Calculated properties

Rb2CeS2Cl2 (space group I4/mmm, tetragonal) by r²SCAN+rVV10 => energy above the ground-state hull 103 meV/atom, cohesive energy of the solid 4.20 eV atom⁻¹, crystallographic density D_x 3.21 g/cm³